Calculated properties

r2SCAN run on MnCoAlB2 [Cmcm] (remark: the magnetic order is undecided) finished: total magnetic moment per atom = 0.56 Bohr magnetons per atom
r²SCAN+rVV10 run on K3Ac2Te4I [P21/m] finished: total magnetic moment per atom = 0.00 Bohr magnetons per atom